First-principles data

v2-sregTM predicts that a CaAu4Cd2(100) slab in I4/mmm (7.1 Å film) (remark: doubtful) has an electronic density of states near the Fermi level (within about 0.2 eV) of 0.370 states/eV per atom.